Computed values

## Al4NP2As (Pm)
PET-OMAD-S (machine-learned potential) results
remark: without LO-TO splitting
highest zone-center phonon: 613 cm-1

## Ta4Cr3C7 (R3), 120° spin structure
PBEsol results
magnetic moment: 0.00 μB/atom

## PbSi6C3Ge4 (R3m)
PET-MAD-S 1.6 (machine-learned potential) results
lowest optical phonon at the zone centre (negative if imaginary): 35.40 cm⁻¹

## Sr2CdAsSb (Cmc2_1)
PBEsol results
lattice constant a: 4.558 Å
lattice constant b: 16.86 Å
lattice constant c: 7.921 Å
density: 5.284 g/cm³
mean distance to the nearest neighbour: 2.905 Å

## MgCdHg2S4 (Pmm2)
SCAN+rVV10 results
formation energy: -0.71 eV/atom

## SrAg3Al2 (P6/mmm)
SevenNet-0 (machine-learned potential) results
shear modulus (Hill average): 19.29 GPa
Young's modulus (Hill average): 52.25 GPa
elastic constant C11: 75.06 GPa
elastic constant C12: 41.09 GPa
elastic constant C13: 53.99 GPa
elastic constant C33: 108.6 GPa

## InAl3AsPSb2 (I2_12_12_1)
r2SCAN results
formation energy: -0.36 eV/atom

## GaAl2Sb3 (P3m1), P3m1 order with 17% unlike pairs
r2SCANh results
calculated band gap: 1.21 eV

## C10H10F6ClN2P (C2/m)
PET-MAD-S 1.6+D3(BJ) (machine-learned potential) results
volume: 11.5 Å³/atom

## NbAuGa (P6_3/mmc)
AM05 results
density of states within about 0.2 eV of the Fermi level: 0.623 states/eV per atom

## LuVPO (Pmma)
MACE-MPA-0+D3(BJ) (machine-learned potential) results
volume: 16.6 Å³/atom

## C10H10Cl4N2Pt (C2/m), under an applied pressure of 1.5 GPa
r2SCAN+D3(BJ) results
calculated smallest direct gap: 1.085 eV